{"compound": "LiMg6InO8", "space_group": "No. 123", "method": "PBE", "remark": "without LO-TO splitting", "highest phonon wavenumber at q = 0 (without LO–TO splitting) [cm^-1]": 643}